First-principles data

| crystal | case | functional | remark | electronic reaction energy [eV] | reaction free energy with each gas at 1 bar (200 °C) [eV] | reaction free energy with each gas at 1 bar (300 °C) [eV] | reaction free energy with each gas at 1 bar (400 °C) [eV] |
|---|---|---|---|---|---|---|---|
| the reaction Mo(CH2CHCHCH2)3(g) + 12 HCOOH(g) → Mo(s) + 24 CO(g) + 21 H2(g) | - | r2SCAN+rVV10//rev-vdW-DF2 | this method missed its lab check, putting depositions too far uphill | 31.18 | 4.62 | 0.20 | -4.25 |
| reaction Ru(chd)(CO)3(g) + 3 O3(g) → Ru(s) + C6H6(g) + 3 CO2(g) + H2(g) + 3 O2(g) | chd: 1,3-cyclohexadiene | RPBE//rev-vdW-DF2 | this method missed its lab check, putting depositions too far uphill | -11.46 | -14.02 | -14.52 | -15.01 |